First-principles data

1. trigonal Ca9Sn3O2 (P-3m1): DFT (r2SCAN) E_form -1.4 eV/atom
2. triclinic Rb2Pb4O7 (P-1): hybrid DFT (HSE06) E_form -1.1 eV/atom
3. monoclinic Hg3Se2S (Cc): hybrid DFT (HSE06) E_form -0.3 eV/atom
4. Zn2Ti3O8 (P4332): r2SCAN+U E_form -2.8 eV/atom
5. tetragonal Ca3Ti2O7 (I4/mmm): DFT (r2SCAN) E_form -3.4 eV/atom [experiment: Ca3Ti2O7 (Cmc21): formation enthalpy -3950.5 kJ/mol, or -3.412 eV/atom (298 K)]
6. Ag2S (Cmcm): r2SCAN+rVV10 E_form -0.1 eV/atom [experiment: Ag2S (P21/c): formation enthalpy -7.6 kcal/mol (298 K)]
7. orthorhombic Sc5Zn2Sb (Cmcm): DFT (r2SCAN) E_form -0.5 eV/atom
8. monoclinic Sr2DyMoO6 (P2_1/c): r2SCAN+rVV10 E_form -3.1 eV/atom
9. hexagonal LiYGe (P-62m): DFT (r2SCAN) E_form -0.8 eV/atom
10. trigonal ZrTeSe (P3m1): HSE06+D3 E_form -1.3 eV/atom
11. OsGe (P213): DFT (r2SCAN) E_form 0.1 eV/atom
12. tetragonal MgZn3S4 (I-42m): hybrid DFT (HSE06) E_form -1.1 eV/atom